Formula, Space group, Case, Method, Remark, Result, experimental value
chalcopyrite CuBSe2, I-42d, "substitutional Zr on the Cu site, sublattice concentration 1/8", r2SCAN, -, lattice constant a 5.360 Å; lattice constant c 9.689 Å; mean distance from the doped site to its 4 nearest neighbours 2.548 Å; change in volume per atom 2.949 %, -
BaCaPb, P4/nmm, "(101) surface, 8.9 Å thick film", HSE06, doubtful: the gap is so narrow that the bands may be crossed or inverted, computed band gap 0.11 eV, -
CuMoO4-III, P-1, "Ge substituting for O (next to 2 Cu and 1 Mo), 1 in 16", HSE06, not the ground state, net spin moment of the cell 0.000 μB; largest spin moment on one atom 0.002 μB, -
ScCu4Al, F-43m, "Sn substituting for Al, 1 in 4", GAM, -, substitution energy -0.34 eV, -
Ti7VC4, R3m, "neutral Ti-site vacancy (site 1 of 3), 24-atom host supercell", PBEsol, -, density of states within about 0.4 eV of the Fermi level 0.668 states/eV per atom, -
Hf5ZrC3O2, P1, -, HSE06, -, density of states within about 0.4 eV of the Fermi level 0.229 states/eV per atom; energy of mixing from Zr6C3O2 and Hf6C3O2 in the C2/m structure -2.556 meV/atom, -
CaPdO3, P6_322, -, LAK, -, formation energy -1.73 eV/atom, -
Ag2InBS4, I-4, -, r2SCAN, -, formation energy -0.47 eV/atom, -
FeNiTe, P-3m1, "sheet, 1 layer", r2SCAN+rVV10, "doubtful: differences from other cells or methods may come from unequal k-meshes, smearings or other settings", magnetic moment 1.11 μB/atom, -
Cu3In2, P-3m1, "neutral In vacancy, 45-atom cell", r2SCAN, doubtful, density of states within about 0.4 eV of the Fermi level 0.243 states/eV per atom, -
PdPtCo2Ge2, P4mm, "neutral Ge-on-Co antisite, 24-atom cell", PBEsol, -, density of states within about 0.4 eV of the Fermi level 0.610 states/eV per atom; net spin moment of the cell 0.000 μB; largest spin moment on one atom 0.000 μB, -
Na2Li2NpO5, Cm, "(010) surface, 6.7 Å thick film", HSE06, -, electron affinity 1.76 eV, -
Ta2Ru, I4/mmm, "(001) surface, 4.8 Å thick film", r2SCAN, -, work function 3.72 eV, -
Ag2GeSTe2, Cmc2_1, -, PBEsol, -, shear modulus (Hill average) 13.67 GPa; Young's modulus (Hill average) 37.63 GPa; Poisson's ratio (Hill average) 0.377; longitudinal speed of sound in a polycrystal 3.419 km/s; transverse speed of sound in a polycrystal 1.521 km/s; elastic Debye temperature 170.4 K, -
SrAgVO4, P21/m, "Mo substituting for V, 1 in 4", PBEsol, "doubtful: the moment doesn't fit the electron count, so bands are partly filled on this k-mesh", net spin moment of the cell 0.838 μB; largest spin moment on one atom 0.190 μB, -
KNaTaNbO6, Pmmm, -, r2SCAN, -, volume 12.5 Å³/atom, -
Ag4Al3, Immm, "(100) surface, 6.1 Å thick film", v2-sregTM, -, work function 4.22 eV, -
YLu2ScO6, R3, "neutral Lu-site vacancy (site 1 of 2), 30-atom host supercell", mTASK, -, net spin moment of the cell 3 μB; largest spin moment on one atom 0.821 μB, -
Fe5GaAl2, I4/mmm, "neutral Fe-site vacancy (next to 4 Al, 2 Fe and 2 Ga), 32-atom simulation cell, with respect to the elemental phases", PBEsol, -, formation energy 0.98 eV, -
In5As4Sb, Imm2, "(100) surface, 6.6 Å film", r2SCAN+SOC, doubtful: it includes the strain energy of another functional's geometry, surface energy 0.57 J/m2, -
HgZnS2, -, "(110) film, about 8 Å thick (on the ordered crystal's own axes), with Se for the outermost S", HSE06, -, ionization potential 6.27 eV, -
HfTaSnSe6, Cm, "sheet, 1 layer", r2SCAN+D3(BJ)-ATM+SOC, doubtful, work function 5.33 eV, -
VMoC, P3m1, "(11-20) surface, 5.9 Å thick film", HSEsol, -, computed band gap 0.00 eV, "bulk VMoC (hexagonal): band gap 0 eV (a metal, no gap)"
K4InGa3S8, P1, -, r2SCAN, -, hole mass (harmonic mean over directions) 1.121 m_e; energy of mixing from KInS2 and KGaS2 in the Pna21 structure 2.796 meV/atom, -